* amorphous Ga-Zn oxide (Ga:Zn = 2:1), Ga atom (bonded to 6 O; 2.89 Å from the defect) at interstitial H (charge +1; as a hydroxyl; nearest metals Zn at 2.2 Å, Zn at 2.4 Å, Zn at 2.5 Å, Ga at 2.7 Å and Zn at 2.9 Å): LAK on r2SCAN geometries (remark: such values missed their lab check; a learned potential made the glass) ⁷¹Ga QCC (C_Q) -20.0 MHz
* amorphous Ga-Zn-O with Ga:Zn = 1:1, Ga atom (bonded to 5 O; 3.73 Å from the defect) at an O vacancy (charge 0; the missing O was bonded to 1 Ga and 3 Zn; nearest metals Ga at 1.6 Å, Zn at 1.8 Å, Zn at 2.5 Å, Zn at 2.7 Å and Ga at 3.6 Å): HSE06 on r2SCAN geometries (remark: such values missed their lab check; a learned potential made the glass) ⁷¹Ga QCC (C_Q) 14.2 MHz
* amorphous oxide with a metal composition of In:Ga:Zn = 2:1:2, Ga atom (bonded to 4 O; 2.73 Å from the defect) at interstitial H (charge +1; as a hydroxyl; nearest metals In at 2.5 Å, Ga at 2.7 Å, In at 2.7 Å, In at 2.9 Å and Ga at 2.9 Å): r2SCAN (remark: such values missed their lab check; a learned potential made the glass) ⁷¹Ga QCC (C_Q) -18.0 MHz, electric field gradient asymmetry parameter 0.42
* amorphous oxide with a metal composition of In:Ga:Zn = 3:1:2, Ga atom (bonded to 4 O at 1.84 to 1.88 Å) (the lower in coupling of 2 such), defect-free, quenched sample 4: HSE06 on r2SCAN geometries (remark: such values missed their lab check; a learned potential made the glass) ⁷¹Ga QCC (C_Q) -14.7 MHz
* amorphous oxide with a metal composition of In:Ga:Zn = 2:3:1, Ga atom (bonded to 4 O at 1.79 to 1.98 Å), defect-free, quenched sample 1: HSE06 on r2SCAN geometries (remark: such values missed their lab check; a learned potential made the glass) ⁷¹Ga QCC (C_Q) -32.5 MHz
* amorphous oxide with a metal composition of In:Ga:Zn = 5:1:6, Ga atom (bonded to 4 O; 3.09 Å from the defect) at interstitial H (charge -1; as H on metal; nearest metals Zn at 1.7 Å, In at 2.0 Å, In at 2.6 Å, Zn at 3.0 Å and Ga at 3.1 Å): LAK on r2SCAN geometries (remark: such values missed their lab check; a learned potential made the glass; usually not the lowest form at this charge) ⁷¹Ga QCC (C_Q) -15.1 MHz
* amorphous Ga-Zn-O with Ga:Zn = 1:5, Ga atom (bonded to 4 O; to 5 O without the defect; 2.40 Å from the defect) at an O vacancy (charge +2; the missing O was bonded to 1 Ga and 3 Zn; nearest metals Zn at 2.1 Å, Zn at 2.2 Å, Zn at 2.3 Å, Ga at 2.4 Å and Zn at 3.5 Å): r2SCAN (remark: such values missed their lab check; a learned potential made the glass; includes a lasting rearrangement of the glass; the sign means little, as η is near 1) ⁷¹Ga QCC (C_Q) 12.7 MHz, electric field gradient asymmetry parameter 0.91
* low-density a-InGaZnO₄ (ρ = 5.24 g/cm³), Ga atom (bonded to 4 O; 3.48 Å from the defect) at interstitial H (charge +1; as a hydroxyl; nearest metals Zn at 2.4 Å, Zn at 2.5 Å, In at 2.7 Å, Ga at 3.5 Å and In at 3.6 Å): r2SCAN (remark: such values missed their lab check; a learned potential made the glass) ⁷¹Ga QCC (C_Q) 21.5 MHz, electric field gradient asymmetry parameter 0.73
* amorphous In-Ga oxide (In:Ga = 1:1), Ga atom (bonded to 5 O; 2.79 Å from the defect) at interstitial H (charge -1; as a hydroxyl; nearest metals Ga at 2.5 Å, In at 2.6 Å, Ga at 2.8 Å, In at 3.2 Å and In at 3.3 Å): r2SCAN (remark: such values missed their lab check; a learned potential made the glass; metals trap two of the electrons, and in HSE06 such forms are almost never as stable as charge +1) ⁷¹Ga QCC (C_Q) 17.4 MHz, electric field gradient asymmetry parameter 0.82
* non-crystalline Ga₂O₃, Ga atom (bonded to 4 O; to 5 O without the defect; 2.38 Å from the defect) at an O vacancy holding two H (charge +2; as one H on metal and a hydroxyl; the missing O was bonded to 3 Ga; nearest metals Ga at 1.8 Å, Ga at 1.9 Å, Ga at 2.4 Å, Ga at 3.1 Å and Ga at 3.5 Å): r2SCAN (remark: such values missed their lab check; a learned potential made the glass) ⁷¹Ga QCC (C_Q) 53.9 MHz, electric field gradient asymmetry parameter 0.23
* amorphous oxide with a metal composition of In:Ga:Zn = 1:4:1, Ga atom (bonded to 4 O; 3.89 Å from the defect) at interstitial H (charge +1; as a hydroxyl; nearest metals Ga at 2.4 Å, Ga at 2.5 Å, Ga at 2.6 Å, Ga at 2.6 Å and In at 2.7 Å): r2SCAN (remark: such values missed their lab check; a learned potential made the glass) ⁷¹Ga QCC (C_Q) 24.2 MHz, electric field gradient asymmetry parameter 0.30
* amorphous In-Ga-Zn oxide (In:Ga:Zn = 4:2:3), Ga atom (bonded to 4 O at 1.84 to 1.88 Å), defect-free, quenched sample 3: LAK on r2SCAN geometries (remark: such values missed their lab check; a learned potential made the glass) ⁷¹Ga QCC (C_Q) 17.7 MHz
* amorphous oxide with a metal composition of In:Ga:Zn = 2:2:1, Ga atom (bonded to 4 O; 3.74 Å from the defect) at interstitial H (charge -1; as H on metal; nearest metals Zn at 1.6 Å, In at 2.3 Å, In at 2.6 Å, Ga at 3.4 Å and In at 3.6 Å): r2SCAN (remark: such values missed their lab check; a learned potential made the glass; usually not the lowest form at this charge) ⁷¹Ga QCC (C_Q) 20.3 MHz, electric field gradient asymmetry parameter 0.34
* amorphous oxide with a metal composition of In:Ga:Zn = 1:3:2, Ga atom (bonded to 5 O; to 4 O without the defect; 3.57 Å from the defect) at an O vacancy holding one H (charge -1; as H on metal; the missing O was bonded to 1 In, 1 Ga and 2 Zn; nearest metals Ga at 1.5 Å, Zn at 1.9 Å, Zn at 2.6 Å, In at 2.7 Å and Ga at 3.6 Å): r2SCAN (remark: such values missed their lab check; a learned potential made the glass; it may ionize in a larger cell; metals trap two of the electrons, and in HSE06 such forms are almost never as stable as charge +1) ⁷¹Ga QCC (C_Q) 12.3 MHz, electric field gradient asymmetry parameter 0.71
* amorphous oxide with a metal composition of In:Ga:Zn = 2:1:1, Ga atom (bonded to 4 O; 3.75 Å from the defect) at an O vacancy (charge +2; the missing O was bonded to 3 In and 1 Zn; nearest metals In at 2.2 Å, In at 2.2 Å, In at 2.4 Å, Zn at 2.9 Å and In at 3.6 Å): r2SCAN (remark: such values missed their lab check; a learned potential made the glass; includes a lasting rearrangement of the glass) ⁷¹Ga QCC (C_Q) -8.7 MHz, electric field gradient asymmetry parameter 0.70
* amorphous In-Ga-Zn oxide (In:Ga:Zn = 1:2:1), Ga atom (bonded to 5 O; 3.25 Å from the defect) at an O vacancy holding one H (charge -1; as H on metal; the missing O was bonded to 1 In, 1 Ga and 1 Zn; nearest metals Ga at 1.7 Å, In at 2.1 Å, Zn at 2.5 Å, Ga at 2.9 Å and Ga at 3.1 Å): LAK on r2SCAN geometries (remark: such values missed their lab check; a learned potential made the glass; it may ionize in a larger cell; metals trap two of the electrons, and in HSE06 such forms are almost never as stable as charge +1) ⁷¹Ga QCC (C_Q) 8.5 MHz
* amorphous In-Ga oxide (In:Ga = 2:1), Ga atom (bonded to 6 O at 1.90 to 2.13 Å), defect-free, quenched sample 2: r2SCAN (remark: such values missed their lab check; a learned potential made the glass) ⁷¹Ga QCC (C_Q) 8.7 MHz, electric field gradient asymmetry parameter 0.47
* amorphous In-Ga-O with In:Ga = 1:5, Ga atom (bonded to 6 O; 2.38 Å from the defect) at interstitial H (charge -1; as a hydroxyl; nearest metals Ga at 2.3 Å, Ga at 2.4 Å, In at 2.6 Å, Ga at 2.8 Å and Ga at 3.0 Å): LAK on r2SCAN geometries (remark: such values missed their lab check; a learned potential made the glass; metals trap two of the electrons, and in HSE06 such forms are almost never as stable as charge +1) ⁷¹Ga QCC (C_Q) 10.6 MHz
* amorphous oxide with a metal composition of In:Ga:Zn = 3:1:1, Ga atom (bonded to 4 O at 1.79 to 1.87 Å), defect-free, quenched sample 4: r2SCAN with semicore states (remark: such values missed their lab check; a learned potential made the glass) ⁷¹Ga QCC (C_Q) -19.7 MHz
* amorphous oxide with a metal composition of In:Ga:Zn = 4:1:1, Ga atom (with a share of the trapped electrons; neighbours O at 1.83, 1.87 and 1.93 Å; nearest metal Zn at 2.74 Å; 1.57 Å from the defect) at an O vacancy (charge 0; the missing O was bonded to 1 In, 1 Ga and 2 Zn; nearest metals Ga at 1.6 Å, In at 1.7 Å, Zn at 2.4 Å, Zn at 2.5 Å and Zn at 3.5 Å): LAK on r2SCAN geometries (remark: such values missed their lab check; a learned potential made the glass; the sign means little, as η is near 1) ⁷¹Ga QCC (C_Q) -17.0 MHz, electric field gradient asymmetry parameter 0.95
* amorphous oxide with a metal composition of In:Ga:Zn = 5:1:3, Ga atom (bonded to 5 O; 2.71 Å from the defect) at interstitial H (charge -1; as a hydroxyl; nearest metals In at 2.4 Å, In at 2.6 Å, In at 2.6 Å, Ga at 2.7 Å and In at 3.0 Å): LAK on r2SCAN geometries (remark: such values missed their lab check; a learned potential made the glass; the structure isn't a minimum in HSE06; it may ionize in a larger cell; metals trap two of the electrons, and in HSE06 such forms are almost never as stable as charge +1) ⁷¹Ga QCC (C_Q) -20.0 MHz
* amorphous Ga-Zn-O with Ga:Zn = 1:2, Ga atom (neighbours O at 1.85, 1.86, 1.86 and 1.90 Å; nearest metal Ga at 2.93 Å; 2.84 Å from the defect) at interstitial H (charge +1; as a hydroxyl; nearest metals Zn at 2.5 Å, Zn at 2.7 Å, Zn at 2.8 Å, Ga at 2.8 Å and Ga at 3.1 Å): LAK on r2SCAN geometries (remark: such values missed their lab check; a learned potential made the glass; includes a lasting rearrangement of the glass) ⁷¹Ga QCC (C_Q) -9.7 MHz, electric field gradient asymmetry parameter 0.82
* amorphous In-Ga-O with In:Ga = 3:1, Ga atom (bonded to 4 O; 3.91 Å from the defect) at an O vacancy holding one H (charge +1; as H on metal; the missing O was bonded to 1 In and 2 Ga; nearest metals Ga at 2.1 Å, In at 2.3 Å, Ga at 2.7 Å, Ga at 3.3 Å and In at 3.5 Å): r2SCAN (remark: such values missed their lab check; a learned potential made the glass) ⁷¹Ga QCC (C_Q) 32.3 MHz, electric field gradient asymmetry parameter 0.29